First-principles data

- high-temperature monoclinic bismuth(III) phosphate: r2SCAN+rVV10 frequency of ²⁰⁹Bi's highest NQR line 37.5 MHz